YPt2GaAl (space group I-4m2); r2SCAN; Y 4d PDOS at EF (states/eV/Y atom) 0.68; Pt 5d PDOS at EF (states/eV/Pt atom) 0.28; Ga 4s PDOS at EF (states/eV/Ga atom) 0.062; Ga 4p PDOS at EF (states/eV/Ga atom) 0.45; Al 3p PDOS at EF (states/eV/Al atom) 0.40
cubic BaRh4Bi12 (space group Im-3); r²SCAN+rVV10; Ba 5d PDOS at EF (states/eV/Ba atom) 0.24; Rh 4d PDOS at EF (states/eV/Rh atom) 0.82; Bi 6s PDOS at EF (states/eV/Bi atom) 0.10; Bi 6p PDOS at EF (states/eV/Bi atom) 0.36